First-principles data

According to r2SCAN+rVV10, FrAuI3 in I4/mmm has a mean Bader basin volume V_Bader of Fr of 45.5 Å³, a mean Bader basin volume V_Bader of Au of 23.3 Å³ and a mean Bader basin volume V_Bader of I of 45.4 Å³. At the r2SCAN level, Ca2Pt3AgSn4 in P-4m2 shows a mean Bader basin volume V_Bader of Ca of 15.2 Å³, a mean Bader basin volume V_Bader of Pt of 28.5 Å³, a mean Bader basin volume V_Bader of Ag of 21.9 Å³ and a mean Bader basin volume V_Bader of Sn of 22.3 Å³. According to r2SCAN, NaRa2NpO6 in Fm-3m has a mean Bader basin volume V_Bader of Na of 7.5 Å³, a mean Bader basin volume V_Bader of Ra of 27.1 Å³, a mean Bader basin volume V_Bader of Np of 12.7 Å³ and a mean Bader basin volume V_Bader of O of 14.9 Å³. According to r2SCAN, Ir7Sn4B3 in P6_3/m has a mean Bader basin volume V_Bader of Ir of 17.8 Å³, a mean Bader basin volume V_Bader of Sn of 17.0 Å³ and a mean Bader basin volume V_Bader of B of 6.4 Å³. At the r2SCAN level, L21 Ru2FeSn shows a mean Bader basin volume V_Bader of Ru of 16.9 Å³, a mean Bader basin volume V_Bader of Fe of 10.7 Å³ and a mean Bader basin volume V_Bader of Sn of 14.7 Å³. At the r2SCAN level, CaCuSi2 in P2_1/m shows a mean Bader basin volume V_Bader of Ca of 13.2 Å³, a mean Bader basin volume V_Bader of Cu of 15.8 Å³ and a mean Bader basin volume V_Bader of Si of 20.8 Å³. According to r2SCAN+rVV10, AgCuSbTe3 in P2_1/m has a mean Bader basin volume V_Bader of Ag of 20.0 Å³, a mean Bader basin volume V_Bader of Cu of 14.5 Å³, a mean Bader basin volume V_Bader of Sb of 25.1 Å³ and a mean Bader basin volume V_Bader of Te of 33.5 Å³. At the r2SCAN level, PtAlO2 in P6_3/mmc shows a mean Bader basin volume V_Bader of Pt of 16.6 Å³, a mean Bader basin volume V_Bader of Al of 3.1 Å³ and a mean Bader basin volume V_Bader of O of 10.9 Å³.